First-principles data

Q: What does LAK give for orthorhombic Lu7Te in Cmcm, no. 63 (structure optimized with r2SCAN, axes chosen so that c > b > a) (remark: a lower, magnetic state may exist)?
A: The ⟨vF⟩ is 2.49 ×10⁵ m/s.

Task: estimate the DFT-r2SCAN result for tetragonal Au2Y in I4/mmm, no. 139 (cell and coordinates from the r²SCAN meta-GGA).
Answer: ⟨vF⟩ 7.79 ×10⁵ m/s

Task: estimate the LAK result for V2H in I41/amd (r2SCAN structure).
Answer: ⟨vF⟩ 4.14 ×10⁵ m/s

Task: estimate the LAK result for lithium-intercalated graphite (LiC6) (cell and coordinates from the r²SCAN meta-GGA).
Answer: ⟨vF⟩ 9.04 ×10⁵ m/s

Task: estimate the LAK result for NiZnSb in F-43m (r2SCAN structure).
Answer: ⟨vF⟩ 9.21 ×10⁵ m/s

Task: estimate the DFT-HSE06 result for tetragonal Pd2BaP4 in I4/mmm, no. 139 (cell and coordinates from the r²SCAN meta-GGA).
Answer: ⟨vF⟩ 5.92 ×10⁵ m/s

Task: estimate the LAK result for hexagonal Bi2CoHf6 in P-62m, no. 189 (cell and coordinates from the r²SCAN meta-GGA).
Answer: ⟨vF⟩ 4.20 ×10⁵ m/s

Q: What does r2SCAN + spin-orbit coupling give for HfCuGa in P63/mmc (r2SCAN structure) (remark: the lattice has imaginary phonons at 295 K in one or more functionals)?
A: The ⟨vF⟩ is 5.18 ×10⁵ m/s.

Task: estimate the DFT-PBEsol result for tetragonal Bi3In5 in I4/mcm, no. 140 (cell and coordinates from the r²SCAN meta-GGA) (remark: without dispersion, so weakly bound layers or chains may lie too far apart).
Answer: ⟨vF⟩ 6.21 ×10⁵ m/s

Task: estimate the DFT-r2SCAN result for Sc3TlB in Pm-3m (r2SCAN structure).
Answer: ⟨vF⟩ 3.17 ×10⁵ m/s

Q: What does DFT-r2SCAN give for tetragonal PtSrGe3 in I4mm, no. 107 (cell and coordinates from the r²SCAN meta-GGA)?
A: The ⟨vF⟩ is 8.26 ×10⁵ m/s.

Task: estimate the r2SCAN + spin-orbit coupling result for tetragonal Ta3B2 in P4/mbm, no. 127 (cell and coordinates from the r²SCAN meta-GGA).
Answer: ⟨vF⟩ 6.62 ×10⁵ m/s